First-principles data

tin sesquioxide [#148], (0001) surface plane, Sn termination above 3 O | r²SCAN+rVV10 | surface relaxation Δz of the outer Sn atoms (relative to the slab center, outward positive) 0.01 Å
La₃NiInS₇ [#173], (101̄0) surface plane, a half layer of Ni termination above S | r²SCAN | surface relaxation Δz of the outer Ni atoms (relative to the slab center, outward positive) -0.65 Å
cobalt diarsenide [#58], (010) surface plane, As termination above Co | r²SCAN | surface relaxation Δz of the outer As atoms (relative to the slab center, outward positive) 0.05 Å
RhSb [Pnma], (101) surface, ending in Sb over Rh2Sb | r²SCAN | surface relaxation Δz of the outer Sb atoms (relative to the slab center, outward positive) -0.09 Å